Computed values

1. oxygen interstitial near the heterointerface of an amorphous Al2O3 film on amorphous InGaZnO4, 5.3 Å into the amorphous InGaZnO4 from interface 2, bonded to 1 Ga + 1 O + 1 Zn at charge +2, bonded to 1 Ga + 2 In at charge -2: HISS (remark: one site in one model; a metastable level in HSE06; the glass itself may hold the carrier; the same calculation in HSE06 missed its lab check) (0/-1) charge transition level above the a-InGaZnO4 VBM 2.81 eV
2. interstitial H near the amorphous-SiO2-on-amorphous-InGaZnO4 interface (model 2), d = 4.0 Å from interface 2 into a-SiO2, bonding: 1 O (q = +1), 1 Si (q = -1): HSE06 (remark: one site in one model; a metastable level; this method missed its lab check) (0/-1) charge transition level above the a-InGaZnO4 VBM 2.53 eV, thermodynamic transition level (0/-1), energy below the conduction band minimum of amorphous InGaZnO4 0.09 eV, (0/-1) charge transition level above the a-SiO2 VBM 3.48 eV, thermodynamic transition level (0/-1), energy below the conduction band minimum of amorphous SiO2 3.99 eV
3. an O vacancy near the interface of amorphous HfO2 on amorphous InGaZnO4, 6.3 Å into the amorphous InGaZnO4 from interface 1, at a site bonded to 2 Ga + 1 In: r2SCAN (remark: one site in one model; a metastable level in HSE06; the glass itself may hold the carrier; includes a wider rearrangement of the stack; not converged with the cell's size; the same calculation in HSE06 missed its lab check) (+1/0) charge transition level above the a-InGaZnO4 VBM 0.84 eV